Computed values

Hg2Tl4ClF3 (C222, No. 21) was studied in PBE0-1/3, where its computed bandgap equals 3.15 eV.

K2YBiS4 (P2/m) (+2.25% uniaxial strain along [100]) was studied in PET-OMAD-S (machine-learned potential), where its volume equals 26.1 Å^3/atom.

Within r2SCAN, Ta2WO8 (Cm) (+1.5% biaxial strain in the (001) plane) is found to have a volume of 14.1 Å^3/atom.

LaHg3Al (I4mm, No. 107) (biaxially strained by -1% in the (001) plane) was studied in r2SCAN, where its lowest optical phonon frequency at Γ (imaginary shown as negative) equals 37.66 1/cm.

Within PBEsol, K2AcLuSe4 (P2/m, No. 10) (remark: doubtful) is found to have an electron effective mass of 0.48 m0.

Cu2Ga4As2Se3S (C2) was studied in GW (G0W0@r2SCAN), where its computed bandgap equals 0.53 eV.

Within HSE06, CuRh2Pt (I4/mmm) (on the lattice of IrRh2Pt) is found to have a computed bandgap of 0.00 eV.

Within PBEsol, TiIr2Au (P4/mmm, No. 123) is found to have a resistivity ρ at 300 K of 19.7 μΩ·cm.